Computed values

We ran vdW-DF-C09 on a neutral vacancy on the tin sublattice in Ag3CuCo2Sn2 in R-3m (32-atom cell) and found that its DOS near EF (about ±0.4 eV) is 0.727 states/eV per atom, its DOS spin polarization near EF is -37.31 % and its maximum spin magnetic moment on a single atom is 0.997 μB.
We ran HISS on aluminum incorporated on the gallium sublattice in YPd5Ga in P4/mmm (1 in 4) and found that its DOS near EF (about ±0.4 eV) is 0.220 states/eV per atom.
When Tl2LiAgI2Cl2 in Pmm2 is calculated with HSE06, the V/N is 33.0 Å^3/atom.
When Cs6TeSO8F2 in F-43m is calculated with SevenNet-l3i5 (machine-learned potential) (remark: doubtful: the cell and its end members may not have kept one structure), the Cs3TeO4F–Cs3SO4F mixing energy (P-43m endmembers as reference) is 7.981 meV per atom.
When Sr2ZnAl3 in Cm is calculated with PET-OMat-S (machine-learned potential), the shear modulus (VRH average) is 26.57 GPa, the Young's modulus (Voigt–Reuss–Hill average) is 65.08 GPa, the Hill-averaged Poisson ratio is 0.225, the polycrystalline longitudinal elastic wave velocity vl is 4.570 km s⁻¹, the vt (polycrystal) is 2.723 km s⁻¹ and the θD from the mean sound velocity is 307.6 K.
When the (010) surface of W2MoVO8 in Cmmm (6.8 Å film) is calculated with WC (remark: doubtful), the DOS near EF (about ±0.2 eV) is 0.456 states/eV per atom, the DOS spin polarization near EF is -29.72 % and the maximum spin magnetic moment on a single atom is 1.659 μB.
We ran r²SCAN on Hf substituting for W (site 2 of 2) in Ti3Nb2W2N7 in P3m1 (12.5% Hf) and found that its DOS near EF (about ±0.4 eV) is 0.386 states/eV per atom.
When Fe2Si in P-62m is calculated with HSE06, the DOS near EF (about ±0.4 eV) is 0.317 states/eV per atom, the DOS spin polarization near EF is -31.12 % and the maximum spin magnetic moment on a single atom is 2.883 μB.
When vanadium incorporated on the niobium sublattice in LaNb2Al4 in I4/mmm (1 in 8) is calculated with r²SCAN, the DOS near EF (about ±0.4 eV) is 0.691 states/eV per atom.
When the (10-11) surface of Ag2Al3 in R-3m (10.2 Å film) is calculated with PBEsol, the γ_surf is 1.06 J/m^2.
When Hf6MoAl in I4/mmm is calculated with MACE-MPA-0 (machine-learned potential), the B0 is 126 GPa.
When a (111) slab of VRu3 (about 9 Å thick, with Zn for the outermost Ru) is calculated with r²SCAN, the DOS near EF (about ±0.2 eV) is 0.615 states/eV per atom.